DFT results

## AgZrSi2O7 (space group C2)
r2SCAN results
net spin moment: 0.0 μ_B/atom

## FeCoLaSrO6 (space group Cm, #8)
r²SCAN+U results
net spin moment: 0.6 μ_B/atom

## Fe3Co4 (space group R3m)
r2SCAN results
net spin moment: 2.3 μ_B/atom

## TlMnAuCl6 (space group C2)
r²SCAN+U+rVV10 results
net spin moment: 0.0 μ_B/atom

## Fe-Pt-Ga compound FePt6Ga (space group P4/mmm, #123)
r2SCAN results
net spin moment: 0.0 μ_B/atom

## vanadium oxide (V5O12) (space group P1, #1)
r²SCAN+U results
net spin moment: 0.1 μ_B/atom

## CsMo2O11P2 (space group P21/c, #14)
r²SCAN+U results
net spin moment: 0.0 μ_B/atom

## Ta-Mn-Pt compound TaMnPt6 (space group P4/mmm, #123)
r2SCAN results
net spin moment: 0.6 μ_B/atom

## elpasolite GdLiCs2Br6
r²SCAN+rVV10 results
net spin moment: 0.7 μ_B/atom

## rubidium uranium zirconium selenide (Rb3U2ZrSe6) (space group C2/m, #12)
r²SCAN+rVV10 results
net spin moment: 0.0 μ_B/atom

## nickel tin fluoride (NiSnF6) (space group C2/m, #12)
r²SCAN+U results
net spin moment: 0.0 μ_B/atom

## hafnium chromium carbide (Hf2Cr2C3) (space group C2/m, #12)
r2SCAN results
net spin moment: 0.0 μ_B/atom